compound & symmetry & case & method & remark & result \\
\hline
K40Cu7GaO16Se8 & Imm2, no. 44 & - & HSEsol & - & calculated band gap 1.98 eV \\
PtAg2F & R3m, no. 160 & - & r2SCAN & - & formation energy -0.60 eV/atom \\
Ti16Ru15Te (331) & Fm-3m, no. 225 & - & r2SCAN & - & surface energy σ 2.46 J/m2 \\
Cu2BeSiS4 & I-42m & - & r2SCAN & - & volume 16.6 Å^3/atom \\
Li3Ta5V3Fe3Co5Si8 (10-11) & R3m, no. 160 & NM calculation & r2SCAN & may be polar & surface energy σ 2.21 J/m2 \\
Sc2Zr3In10Pb5 & F222, no. 22 & H interstitial & r2SCAN & - & binding energy (BE) of one additional H atom -0.56 eV; volume occupied by a single inserted H atom 5.3 Å3; net spin moment change of the simulation cell after inserting one hydrogen atom 0.00 μB \\
CaAl2As2 & R-3m, no. 166 & - & r2SCAN+rVV10 & - & net spin moment 0.00 μB/atom \\
Ca3TeSe2 (103) & Pmmn, no. 59 & - & r2SCAN+rVV10 & - & surface energy σ 0.51 J/m2 \\
CsMgTeBr & P21/c, no. 14 & - & r2SCAN & - & net spin moment 0.00 μB/atom \\
Si2As2H7 & P21/c, no. 14 & - & DD-RSH-CAM with spin-orbit coupling & - & calculated DD-RSH-CAM minimum direct gap minus fundamental gap 0.05 eV \\
Sc2SbS (013) & Pnma, no. 62 & - & r2SCAN & - & WF 3.82 eV \\
CsRh6Al4Te2 & P4/mmm, no. 123 & - & r2SCAN & - & ρ 7.51 g/cm³; cohesive energy (E_coh) 4.96 eV/atom; density of states at the Fermi energy 0.358 per eV per atom \\